Simulation summary

potassium magnesium lutetium nitride (KMgLuN2) (P-4m2, #115), at 3 GPa; PBE; hole mass (harmonic mean over directions): 1.944 m_e
GeSn2N4 (P2_1/m, #11), -1.5% uniaxial strain along [001]; PBEsol (remark: doubtful); hole mass (harmonic mean over directions): 5.717 m_e
indium yttrium aluminum nitride (In2YAlN4) (I-4, #82); LAK (remark: doubtful); hole mass (harmonic mean over directions): 2.139 m_e
gallium aluminum nitride (Ga5AlN6) (P3m1, #156), +1% uniaxial strain along [11-20], other dimensions held; PBEsol; hole mass (harmonic mean over directions): 0.522 m_e; energy relative to the unstrained cell: 1.182 meV/atom; uniaxial stress, positive in tension: 3.494 GPa
ordered In0.25Ga0.75N (Cm, #8), +1% biaxial strain in the (100) plane; LDA; hole mass (harmonic mean over directions): 0.304 m_e
ordered CsSnCl1.5Br1.5 (P4mm, #99); r2SCAN; hole mass (harmonic mean over directions): 0.085 m_e
SiGe5N8 (Pm), -1% uniaxial strain along [010]; PBEsol (remark: doubtful); hole mass (harmonic mean over directions): 3.759 m_e
InGa2Sb2As (P3m1, #156), at 6 GPa; PBEsol (remark: doubtful: the gap is so narrow that the bands may be inverted); hole mass (harmonic mean over directions): 0.068 m_e
LaScO3 (P-3m1); PBEsol; hole mass (harmonic mean over directions): 3.615 m_e
GaAlAsSb (R3m); rSCAN; hole mass (harmonic mean over directions): 0.127 m_e
HfSi3O8 (C2, #5); PBE (remark: doubtful); hole mass (harmonic mean over directions): 2.144 m_e
yttrium scandium gallium nitride (Y2Sc2GaN5) (R3m, #160); PBE; hole mass (harmonic mean over directions): 0.595 m_e
calcium cadmium zinc oxide (CaCd2ZnO4) (P1, #1); PBEsol (remark: doubtful); hole mass (harmonic mean over directions): 0.530 m_e
ordered W0.5Mo0.5Se0.5Te1.5 (P3m1, #156), +1% biaxial strain in the (0001) plane; LDA; hole mass (harmonic mean over directions): 1.190 m_e
zinc-blende germanium carbide (F-43m, #216); LDA; hole mass (harmonic mean over directions): 0.348 m_e
ordered Ga0.5Al0.5N (Cm, #8); GLLB-SC; hole mass (harmonic mean over directions): 0.579 m_e
copper iron hafnium oxide (CuFeHf2O6) (R3, #146); LDA+U (remark: doubtful); hole mass (harmonic mean over directions): 2.234 m_e
AgTaO3 (silver tantalate) (R-3c, #167); r2SCAN; hole mass (harmonic mean over directions): 1.958 m_e; shear modulus (Hill average): 79.75 GPa; Young's modulus (Hill average): 210.5 GPa; Poisson's ratio (Hill average): 0.320; longitudinal speed of sound in a polycrystal: 5.707 km/s; transverse speed of sound in a polycrystal: 2.938 km/s
Ca3P2 (tricalcium diphosphide) (P-3m1, #164); GLLB-SC; hole mass (harmonic mean over directions): 0.560 m_e
ordered Sn0.25Ge0.5Si0.25O2 (C2/m, #12), +0.5% uniaxial strain along [001]; PBE+D3(BJ); hole mass (harmonic mean over directions): 1.460 m_e
ordered Sc0.5In0.25Al0.25N (R-3m, #166), -1.2% biaxial strain in the (0001) plane; PBE (remark: doubtful); hole mass (harmonic mean over directions): 0.620 m_e
BN (boron nitride) (P-6m2, #187), +2% biaxial strain in the (0001) plane; rev-vdW-DF2 (remark: doubtful); hole mass (harmonic mean over directions): 0.946 m_e
scandium lead niobium oxide (ScPb2NbO6) (P4/mmm, #123); LAK (remark: doubtful); hole mass (harmonic mean over directions): 0.514 m_e
ScH2F (P4/mmm); PBE; hole mass (harmonic mean over directions): 0.669 m_e; shear modulus (Hill average): 26.79 GPa; Young's modulus (Hill average): 69.19 GPa; elastic constant C11: 114.6 GPa; elastic constant C12: 4.23 GPa